Computed values

We ran PBE0 on C3 Ge2 Si3 (Cmm2, #35) (remark: doubtful: it includes the strain energy of another functional's geometry) and found that its ΔH_mix relative to Si5C3 (P-43m) and Ge5C3 (P-43m) is 28.01 meV atom⁻¹.